Calculated properties

Pt₂TiSn (space group Cmcm, No. 63) by r2SCAN -> ΔHf -0.77 eV/atom
CsRbGeSe₂S (space group C2/m, No. 12) by r2SCAN+rVV10 -> ΔHf -1.08 eV/atom
La2IrPt3Sb4 (space group P-4m2) by r2SCAN -> ΔHf -0.89 eV/atom
FePd12Cu3 (space group P4/mmm) by r2SCAN -> ΔHf -0.09 eV/atom
YPS (space group P4/nmm, No. 129) by r2SCAN -> ΔHf -1.74 eV/atom
Zr₃Fe₂Zn₃ (space group P6̄2m, No. 189) by r2SCAN -> ΔHf -0.14 eV/atom
MnTeS₄ (space group P2/m, No. 10) by r2SCAN+rVV10 -> ΔHf -0.31 eV/atom
C₁₈H₂₆N₂O₂₀Yb₂ (space group P1̄, No. 2) by r2SCAN+rVV10 -> ΔHf -0.92 eV/atom
NaLiNi(PO₄)F (space group P2₁/c, No. 14) by r2SCAN+U -> ΔHf -2.44 eV/atom
LaCuAl₄ (space group Cmcm, No. 63) by r2SCAN -> ΔHf -0.40 eV/atom
C₄H₃N₅O₃ (space group P2₁/c, No. 14) by r2SCAN+rVV10 -> ΔHf -0.01 eV/atom
ordered Mg₁.₅Zn₃.₅Au (space group R3̄m, No. 166) by r2SCAN -> ΔHf -0.22 eV/atom